Simulation summary

formula & symmetry & case & functional & remark & result \\
\hline
Si on Ga's site with added H near the interface of Si3N4 on the polar faces of GaN & - & 5.9 Å into the GaN from interface 1, the Ga face, (0001), of GaN against Si3N4 & DFT-HSE06 & one site in one model; the passivant doesn't stay bonded at the defect & M$_{tot}$ (spin) for charge state +1 1 Bohr magnetons; largest Hirshfeld atomic magnetic moment, on Ga, in charge state +1 0.31 Bohr magnetons \\
O vacancy with added 2 H near the interface of La-doped HfO2/SiO2 on Si(001) & - & 0.2 Å into the amorphous HfO2 from interface 2, the first interface of SiO2 with HfO2 & HISS & one site in one model; includes a wider rearrangement of the stack; a lower structure may be missing; not checked against measurements & energy released on binding 2 free H atoms at constant charge +2 4.15 eV; binding energy relative to 2 free H atoms (positive if bound), Fermi level at mid-gap of Si 4.15 eV; binding energy vs. 2 free H atoms (bound if > 0), Fermi energy at the conduction-band minimum of Si 4.56 eV \\
monoclinic ZrO$_2$ & P2$_1$/c & substitutional gallium impurity at the zirconium site adjacent to a substitutional titanium impurity at the zirconium site (Ga$_{Zr}$–Ti$_{Zr}$), charge -1, atom: Ti with 7 O at 1.88 to 2.40 Å, part of the defect & PBEsol ΔSCF on r2SCAN geometries & such values missed their lab check, which had only other elements & Ti 2p BE shift referenced to the titanium-on-zirconium defect with charge 0 -0.29 eV \\
amorphous-phase In$_2$O$_3$ & - & O atom (bonded to 4 In at 2.09 to 2.27 Å), defect-free, quenched sample 5 & LAK on r2SCAN geometries & such values missed their lab check; a learned potential made the glass & ¹⁷O QCC (C_Q) 2.68 MHz \\
hafnon (HfSiO$_4$) & - & substitutional phosphorus impurity at the silicon site adjacent to a substitutional titanium impurity at the hafnium site (P$_{Si}$–Ti$_{Hf}$), charge -2, spin 1/2, about C1 symmetry, nucleus: O with 1 Si at 1.62 Å, 1 Ti at 2.05 Å and 1 Hf at 2.21 Å, 2.05 Å from the atom with the most spin & r2SCAN on HSE06 geometries & - & spin-up minus spin-down electron count in the atom's Voronoi cell 0.016 electrons \\
(Ca, Zr) co-substituted perovskite SrTiO$_3$ (4 Ca on Sr sites and 4 Zr on Ti sites per 8 formula units) & - & one quasi-random cell, stress-free, space group P1, pseudocubic axes a ≤ b ≤ c & DFT (LDA) & not checked against measurements; the perovskite cell's tilts and polarity may come from its cation order & average cation–anion–cation bond angle between linked octahedra 153.8 °; largest cell-angle deviation Δθ$_{max}$ from 90° 0.7 ° \\
AlN & - & substitutional boron impurity at the aluminum site adjacent to a substitutional beryllium impurity at the aluminum site (B$_{Al}$–Be$_{Al}$), charge 0, C1 symmetry & HSE06 at r2SCAN's lattice & - & average distance between the defect B atom and 3 neighboring N atoms 1.634 Å; average distance between the defect Be atom and 3 neighboring N atoms 1.703 Å \\
OH-terminated α-cristobalite SiO$_2$(101) with 4.9 single Si-OH groups per nm² & - & gain peak (mostly the bend of OH bonded to Al and Si) in the infrared difference spectrum (after less before, reacting groups only, field normal to the surface, 20 cm-1 line width) of the step Al-O-H* + Hf(NMe2)4 → Al-O-Hf(NMe2)3* + HNMe2 (earlier: AlMe3 monomer binds at O-H and loses Me as CH4, then H2O replaces the grafted group's Me with OH, releasing CH4 (twice)), 1.6 nm² cell & r2SCAN+rVV10 & not checked against measurements; the product may have lower forms & IR intensity gained per cell (single-line equivalent at equal height) 46 km/mol \\
amorphous Ga-Zn oxide (Ga:Zn = 5:1) & - & Ga atom (with a share of the trapped electrons; neighbours O at 1.90, 1.93 and 2.04 Å; nearest metal Ga at 2.51 Å; 2.11 Å from the defect) at an O vacancy holding one H (charge -1; as H on metal; the missing O was bonded to 3 Ga; nearest metals Ga at 1.6 Å, Ga at 2.1 Å, Ga at 2.2 Å, Zn at 3.2 Å and Ga at 3.6 Å) & DFT-r2SCAN & a learned potential made the glass; metals trap two of the electrons & defect-induced increase in the s-electron population of the atom's sphere 0.19 \\
the aqueous cleavage of the Si-Ge bond of SiH(OH)2-GeH3 (a cluster model of SiGe) by OH⁻ with N(CH3)4⁺ & - & 3 further explicit waters, etchant at 1 mol/L, its parts already together, associative path & LC-ωPBE-D3(BJ)/SMD//B3LYP-D4 & this method missed its lab check & Gibbs free energy of association of the separated reactants into the reactant complex at 25 °C -10.4 kJ mol⁻¹; ΔG$_{TS1}$ vs. isolated reactants (Si–O bond making plus 2 H transfers, T = 25 °C) 34.7 kJ mol⁻¹; Gibbs free energy at 25 °C of adduct intermediate Int1 referenced to the infinitely separated reactants 11.7 kJ mol⁻¹; Gibbs free energy change at 25 °C from the separated reactants to the second intermediate, with the bond broken and a new group bonded to the central atom -30.8 kJ mol⁻¹; relative Gibbs energy of the third transition state (hydrogen transfer, 25 °C, separated reactants = 0) -21.6 kJ mol⁻¹; G(product complex) − G(separated reactants) at 25 °C -103.7 kJ mol⁻¹ \\
the reaction Rh(acac)(CO)2* → Rh(CH3C(O)CHC(CH2)O)(CO)2* + H* on Rh(211) precovered with 7.9 O per nm² & - & 1.78 nm² cell, acac: acetylacetonate & RPBE//rev-vdW-DF2 & the surface itself rearranges; the layer rearranges into a higher form than its reference, and a lower one may exist; the reactant is unbound in this method, so this means little & barrier height from the adsorbed reactant to the transition state 1.72 eV \\
amorphous InGaO_x (In/Ga = 1/5) & - & O atom (neighbours Ga at 1.83 Å (which has 4 O), Ga at 1.87 Å (4 O), Ga at 1.87 Å (4 O)), defect-free, quenched sample 8, 1 eV broadening, energy scale calibrated to ZnO's measured peak & r2SCAN with half a core hole & such values missed their lab check; a learned potential made the glass & O K-edge absorption onset at a cross section of 0.25 Mb 533.09 eV; O K-edge XAS centroid (528–548 eV) 539.54 eV; E$_{peak}$ of the O K-edge absorption (single peak) 538.3 eV \\
wurtzite GaN & P63mc & Si on Ga's site next to interstitial N, charge +1, spin 1/2, about Cs symmetry, nucleus: Ga with 4 N at 1.96 Å, 2.9 Å from the atom with the most spin & PBEsol on HSE06 geometries & the isotropic part lacks core polarization & isotropic hf interaction constant a of ⁶⁹Ga -6.98 MHz; dipolar hyperfine coupling T(⁶⁹Ga) (A∥ = A$_{iso}$ + 2T) 0.91 MHz \\
Mo(110) with one threefold-site O atom per two top-layer Mo atoms (2×1 periodicity) & - & N atom (bonded to 2 C and Ti; one of 2 alike) of intact adsorbed Ti(NMe2)4, coverage 0.89 per nm² & RPBE ΔSCF on r2SCAN+rVV10 geometries & its lab check passed, but had no case like this; at best metastable, as a reacted form is lower & N 1s core-level binding energy (CLBE, Fermi-level reference, aligned to one measured peak) 397.84 eV \\
SiH$_2$Cl$_2$ adsorbed on Cl-precovered (9.2 nm⁻²) Si-terminated TaSi$_2$(10$\bar{1}$2) & - & 1.53 nm² cell & RPBE//rev-vdW-DF2 & the same calculation in rev-vdW-DF2 missed its lab check on clean surfaces; the surface itself rearranges; the layer rearranges into a lower form than its reference; it may split as it lands; an adsorbed state may be short-lived; may include a further rebuilding of the surface; the layer is metastable; it binds differently on the clean surface & adsorption energy relative to that on the clean surface (positive = destabilized) 0.15 eV \\
reactant adduct in the vapor-phase ligand-exchange step MoF$_5$ + SiH$_2$I$_2$ → MoF$_4$I + SiH$_2$FI & - & doublet & ωB97X-D3(BJ) & - & d(Si–F) for the bond formed by the reaction 2.86 Å; MBO of the Si–F bond that forms in the reaction 0.05 \\
Fe adatom on Mg(0001) & - & - & DFT-PBEsol & the same calculation in r2SCAN+rVV10 missed its lab check on metal adatoms & adatom binding energy relative to the free atom (negative = bound) -2.505 eV \\
amorphous multicomponent oxide with In, Ga and Zn cations in a mole ratio of 1:1:2 & - & H atom (of a hydroxyl; nearest O at 1.020 and 1.52 Å; its O has Zn at 1.96 Å (which has 4 O), Zn at 2.00 Å (5 O), In at 2.29 Å (6 O)) at interstitial H (charge +1; as a hydroxyl; nearest metals Zn at 2.4 Å, Zn at 2.4 Å, Zn at 2.5 Å, In at 2.7 Å and Zn at 2.8 Å) & DFT-r2SCAN & such values missed their lab check, which had only other elements; a learned potential made the glass; includes a lasting rearrangement of the glass & quadrupolar coupling C_Q(²H) 0.148 MHz; electric-field-gradient (EFG) asymmetry η 0.06 \\
amorphous multicomponent oxide with In, Ga and Zn cations in a mole ratio of 1:3:2 & - & In atom (bonded to 6 O at 2.08 to 2.42 Å), defect-free, quenched sample 8 & LAK on r2SCAN geometries & such values missed their lab check, which had only other elements; a learned potential made the glass & QCC C_Q for In-115 -109 MHz \\
cuprite (Cu$_2$O) & - & hydrogen interstitial (H$_{i}$), net spin 1 μB at charge 0 and 0 μB at charge -1, in a metastable form at charge -1 & DFT-HSE06 & such energies were too low in their lab check & vertical emission energy for radiative electron capture at charge state 0 0.19 eV; vertical defect-to-conduction-band transition energy, initial charge -1 0.54 eV; vertical emission energy for radiative hole capture at charge state -1 1.49 eV; vertical optical ionization energy, hole to the valence band, initial charge state 0 1.84 eV \\
H-covered diamond(001)-2×1 & - & neutral S atom on C's site, 1.01 nm² cell & r2SCAN+rVV10 & a carrier lies partly on the slab's underside; its electronic state is in doubt & Bader charge of the S atom (in the fourth atomic layer (under a dimer row)) 0.69 e; sixth-layer S Bader charge 0.59 e; Bader charge of the S atom (in the ninth atomic layer) 0.52 e \\
CdTe (space group F-43m) doped with 4.5×10²⁰ cm⁻³ Br occupying 3.12% of the Te sublattice & - & periodic array of neutral dopants, at the undoped r2SCAN+rVV10 lattice, no spin-orbit coupling & TASK on r2SCAN geometries & the same calculation in HSE06 missed its lab check & band-filling shift of the absorption edge for as many electrons in the rigid bands of the dopant-free host 0.989 eV; rigid-band electron optical effective mass of the undoped host at equal carrier density 0.396 m0; ħω_p (unscreened, undoped host in the RBA, equal electron density) 1.25 eV \\
H$_2$O$_2$ + Si(OH)(GeH$_3$)$_2$(SiH$_3$) reaction yielding H$_2$O + Si(OH)(GeH$_3$)(SiH$_3$)(OGeH$_3$) in water & - & undissociated molecules at 1 mol/L in pure water, no explicit solvent & ωB97M-V/SMD//B3LYP-D4 & checked against only a few measurements & G(products) − G(reactants) at 25 °C -444.9 kJ mol⁻¹; ΔE$_{elec}$ of reaction -458.8 kJ mol⁻¹ \\
InGaAs$_2$ & - & As PKA, CuAu-ordered zinc blende structure, bonded to 2 Ga and 2 In, 144-atom cell at 0 K, kicked along [0.53 -1 -0.79], 57° from pointing at a bonded neighbour, on a line that passes 1.5 Å from the In atom 4.7 Å ahead, one trajectory after a recoil of 11.9 eV & r2SCAN molecular dynamics & - & recoil atom kinetic energy after 7.09 fs 11.33 eV; recoil atom kinetic energy after 9.17 fs 11.02 eV; recoil atom kinetic energy after 13.43 fs 10.35 eV; recoil atom kinetic energy after 17.82 fs 9.69 eV; recoil atom kinetic energy after 27.02 fs 8.75 eV; recoil atom kinetic energy after 41.72 fs 7.19 eV \\